Calculated properties

- wurtzite AlN(0001) film sandwiched between two Ir(110) electrodes under short-circuit boundary conditions, 8 cation planes thick, fcc Ir strained to fit the film, abrupt single-domain model, at the interface that the polarization points toward: r2SCAN+rVV10 (remark: not checked against measurements) areal density of Al(film)–Ir(electrode) contacts 31.2 per nm², shortest Al(film)–Ir(electrode) distance 2.48 Å, avg. contact length, film Al to electrode Ir 2.77 Å
- wurtzite-type Al0.67Sc0.33N(0001) capacitor with Ir-terminated IrAl(001) electrodes at zero bias, 8 cation planes thick, ordered alloy with zigzag chains of the rarer cation, CsCl-type IrAl strained to fit the film, abrupt single-domain model, at the interface that the polarization points away from: r2SCAN+rVV10 (remark: not checked against measurements; the electrode is strained by up to 5.7%) areal density of Al(film)–Ir(electrode) contacts 12.1 per nm², shortest Al(film)–Ir(electrode) distance 2.71 Å, avg. contact length, film Al to electrode Ir 2.96 Å